{"formula": "Ni₄Pt₄Fe(110)", "sg": "I4/mmm", "case": "11.1 Å film", "xc": "DFT-HSE06", "remark": "doubtful: the cells may be in different spin or electronic states, so their differences needn't come from the stated change", "magnetic moment [μB/atom]": 1.03}
{"formula": "MnTi₂Te₆", "sg": "C2/m", "case": "two-dimensional structure, 1 layer", "xc": "r2SCAN+rVV10", "magnetic moment [μB/atom]": 0.37}
{"formula": "ErHCl", "sg": "R3̄m", "xc": "HSE06+D3(BJ)", "magnetic moment [μB/atom]": 1.01}
{"formula": "Ni₃V₂", "sg": "Cmcm", "xc": "DFT-HSE06", "magnetic moment [μB/atom]": 0.70}
{"formula": "Pd₂FeSe₂", "sg": "Ibam", "xc": "DFT-PBEsol", "magnetic moment [μB/atom]": 0.04}
{"formula": "NiRh7Pd2", "sg": "C2", "xc": "DFT-r2SCAN", "magnetic moment [μB/atom]": 0.34}
{"formula": "NiSeO3", "sg": "Pnma", "case": "(100) surface, 5.8 Å film", "xc": "DFT-PBEsol", "remark": "not the ground state", "magnetic moment [μB/atom]": 0.40}
{"formula": "MnPdO4", "sg": "C2/m", "case": "sheet, 1 layer", "xc": "rVV10", "remark": "not the ground state", "magnetic moment [μB/atom]": 0.50}
{"formula": "CoTeO₃(100)", "sg": "Pnma", "case": "12.0 Å film", "xc": "HISS", "remark": "not the ground state", "magnetic moment [μB/atom]": 0.60}
{"formula": "PdPt₂Fe₃", "case": "(101) surface slab, about 10 Å thick ({301} on the underlying tetragonal axes), with Ag for the outermost Pt", "xc": "DFT-PBEsol", "magnetic moment [μB/atom]": 1.61}
{"formula": "CdI2-type VBr₂", "sg": "P3̄m1", "xc": "r2SCAN+D3(BJ)", "remark": "not the ground state", "magnetic moment [μB/atom]": 1.00}
{"formula": "Al₃PdCo₂(110)", "sg": "P4/mmm", "case": "7.9 Å film", "xc": "r2SCAN+rVV10", "magnetic moment [μB/atom]": 0.24}